Computed values

| compound | system | theory | remark | result |
|---|---|---|---|---|
| methylated amorphous SiO2 (a model of SiOCH), with 2.8 Si-CH3 and 1.4 OH per nm² | reaction O-H* + Ir(MeCp)(chd) → O-Ir(chd)* + MeCpH (Ir(MeCp)(chd) = (1,3-cyclohexadiene)(methylcyclopentadienyl)iridium) at a full inhibitor layer of (dimethylamino)trimethylsilane (bound by SiMe3(NMe2) + H* → SiC3H9* + C2H7N; 0.7 per nm²), 1.45 nm² cell, gas at 10 Pa | transition-state theory on r²SCAN+rVV10 | not checked against measurements; one patch of a glass that a learned potential made; the slab may have a lower form; with estimated vibrations | log10[k_des(product) (s⁻¹)] at 250 °C 7.4; base-10 logarithm of the reactive sticking coefficient, 250 °C -17.0 |
| aminated monoclinic HfO2(001), with 3.8 bridging NH2 and 3.8 bridging OH per nm² | reaction C6H6N* + H* → aniline at a full inhibitor layer of aniline (bound by aniline + NH2* → C6H6N* + NH3; 3.8 per nm²), 1.06 nm² cell | transition-state theory on r²SCAN+rVV10 | this method missed its lab check on layers' densities and losses; the slab has a lower form | log10[k_des(product) (s⁻¹)] at 250 °C 2.7 |